DFT results

1. Al3BCa4CrO14Si (P1, No. 1): r²SCAN+U (remark: the magnetic order is undecided) largest site-resolved magnetic moment 1.47 μB, magnetisation μ_0M 0.08 T, energy of the lowest non-ferromagnetic order relative to the ferromagnetic state 0.0 meV per magnetic atom
2. LaScTe3 (Pnma): r2SCAN meta-GGA bulk modulus K 48 GPa
3. Ba4IrPt (R-3m, No. 166): anisotropic Eliashberg theory in r²SCAN anisotropic Eliashberg T_c (r2SCAN) 0.0 K
4. strontium metaborate (Pbcn, No. 60): r2SCAN meta-GGA electronic dielectric constant 2.67
5. As2HfZr (R-3m, No. 166), spin-orbit: if heavy: Ziman's formula (on r²SCAN's electron-phonon coupling, with PBEsol's spin-orbit correction) temperature coefficient of the phonon-limited resistivity at 300 K (r2SCAN, with any spin-orbit correction) 0.344 % per K
6. B3BeLaO7 (Pc, No. 7): r2SCAN meta-GGA bulk modulus K 178 GPa
7. CuNi3O4 (P4_122, No. 91): HSE06 hybrid DFT wavenumber of the most intense infrared band calculated with HSE06 405 1/cm, band strength A of the most intense infrared absorption with the HSE06 hybrid functional 1921 km/mol per formula unit, volume-normalized sum of all IR mode intensities calculated with HSE06 61.88 km/mol per Å³, fraction of the total IR intensity in the strongest line (HSE06) 42 %, frequency of the highest optical mode at Γ calculated with the HSE06 hybrid functional, neglecting LO–TO splitting 573 1/cm
8. Hf2Mg5N6 (C222, No. 21): HSE06 hybrid DFT formation energy from the elements -1.00 eV atom⁻¹
9. potassium vanadium trioxide (Pbcm, No. 57): r²SCAN+U total magnetic moment per atom 0.00 Bohr magnetons per atom
10. Ga2GeN4Zn (Pc, No. 7): DD-r²SCANH with spin-orbit coupling DD-r²SCANH direct–fundamental gap difference E_g,dir − E_g 0.00 eV
11. κ-gallium sesquioxide (Pna2_1, No. 33): DFT (PBEsol) bulk modulus K 189 GPa [expt.: Ga2O3 (β, C2/m): bulk modulus 185 GPa (Voigt average from measured single-crystal stiffnesses)]
12. Ca2CdO12Ti4Zn (Pmmn, No. 59): r²SCANh electronic dielectric constant 5.56, frequency of the softest optical mode at the Brillouin-zone center -122 1/cm, maximum zone-center phonon frequency with LO-TO splitting 831 1/cm
13. MgNb2O4 (Pnnm), gap: G0W0, wavelength: 1550, thickness: 500: r²SCAN with independent particles and G0W0's gap, at long wavelengths long-wavelength refractive index (IPA) 2.78, independent-particle birefringence Δn in the long-wavelength limit 0.965
14. Co17Al15 (Fm-3m): r2SCAN meta-GGA largest site-resolved magnetic moment 2.23 μB, magnetisation μ_0M 0.00 T, absolute value of the spin polarization at E_F 0.00 %, energy of the lowest non-ferromagnetic order relative to the ferromagnetic state -4 meV per magnetic atom
15. NdCrB4 (Pbam): r2SCAN meta-GGA bulk modulus K 192 GPa
16. AlSi4C4N (R3m): r2SCAN meta-GGA formation energy from the elements -0.54 eV atom⁻¹
17. As2MoTe2 (0001) (R3m, No. 160): r²SCAN+rVV10 surface energy per unit area 0.17 J m⁻²
18. Mg2HfTiN4 (R-3m), gap: HSE06, wavelength: 248, period: 100, width: 30, height: 150: PBEsol with the gap of HSE06, with independent particles optical constant n of the film at a wavelength of 248 nm 2.66, Im(ñ) of the film at 248 nm 1.45
19. BeSeTeZn (R3m, No. 160): HSE06 hybrid DFT calculated minimum direct band gap 2.47 eV
20. H3NiSr (Cmcm, No. 63): r2SCAN meta-GGA largest site-resolved magnetic moment 0.38 μB, magnetisation μ_0M 0.00 T, energy of the lowest non-ferromagnetic order relative to the ferromagnetic state -23 meV per magnetic atom
21. BiCl6Sc (P-31c, No. 163): r²SCAN with the gap of HSE06, with independent particles Im(ñ) of the film at 193 nm 1.08, optical constant n of the film at a wavelength of 193 nm 2.16
22. B2 CoFe (Pm-3m, No. 221): DFT (PBEsol) ρ_ph(300 K) along the most conductive axis 2.44 μΩ-cm, average transport spin polarization P (phonon scattering only) 94 %, absolute value of the average spin polarisation of the phonon-limited current 94 %, maximum current spin polarization in any direction (electron–phonon scattering only) 94 %
23. B4BeHo (Cmmm, No. 65): r2SCAN meta-GGA phonon-limited resistivity at 300 K along the most conductive direction (r2SCAN) 5.97 μΩ-cm, resistivity anisotropy ρ_max/ρ_min (r2SCAN) 4.96, phonon-limited resistivity at 77 K from the Ziman formula (r2SCAN) 0.55 μΩ-cm, relative temperature coefficient of the electron-phonon resistivity, d(ln ρ)/dT, at 300 K 0.532 % per K, Drude relaxation time at 300 K (r2SCAN) 17.6 fs, ħω_p (r²SCAN) 4.85 eV
24. MgMnO6Te (P312, No. 149): r2SCAN meta-GGA Λ at κ_cum/κ_L = 0.5 (r2SCAN phonon BTE, 300 K) 50.9 nm, four-phonon contribution to the total scattering rate of heat-carrying phonons at 300 K (BTE, r2SCAN) 3.8 %
25. N5TaTi4 (01-15) (R3m, No. 160): r2SCAN meta-GGA surface energy per unit area 2.18 J m⁻²
26. KS2Sb (Cc, No. 9): r²SCAN+rVV10 total magnetic moment per atom 0.00 Bohr magnetons per atom
27. FeCoNi2 (P4/mmm): phonons alone in PBEsol, with the spins held in order, at 300 K electron-phonon resistivity ρ_e-ph at T = 300 K 2.09 μΩ-cm, phonon-limited electron mean free path at 300 K 67.5 nm
28. Cu2Nb2O12Ti3 (P-1, No. 2), no spin: HSE06 hybrid DFT calculated minimum direct band gap 2.15 eV, density 4.63 g/cm3
29. HfNNb4 (P4/nmm, No. 129): r2SCAN meta-GGA formation energy from the elements -0.60 eV atom⁻¹
30. AlGaTe2 (R3m, No. 160), temperature: 300: r²SCAN+rVV10 c-axis lattice thermal conductivity at 300 K from the Boltzmann transport equation with r2SCAN 1.68 W/m-K
31. AlC2Hf4 (Cmcm, No. 63): r2SCAN meta-GGA density 11.38 g/cm3, energy relative to competing phases 69 meV per atom, crystal binding energy relative to isolated atoms 7.06 eV atom⁻¹, DOS at the Fermi level 0.39 per eV per atom
32. N3Re4Ti (P6_3/mmc, No. 194): r²SCAN, with independent particles Im(ñ) of the film at 365 nm 2.55, optical constant n of the film at a wavelength of 365 nm 3.56